First-principles data

| Compound | Symmetry | Case | Functional | d_min(Er–O), q = +1 [Å] | Magnitude of the Er displacement from its lattice site for defect charge +1 [Å] |
|---|---|---|---|---|---|
| Al2MgO4 spinel | Fd-3m, No. 227 | Er_{Mg} defect | HSE06 | 2.06 | 0.00 |